Computed values

BaSn₂S₄ (barium tin sulfide) (No. 62), (100) slab, Ba-terminated, with 2 S beneath, from the bulk band edges; HSE06 hybrid DFT; electron affinity 2.47 eV
CsCl-type CaPd (Pm-3m), (100) surface, ending in half a plane of Pd over Ca; r2SCAN meta-GGA; surface energy 1.16 J/m²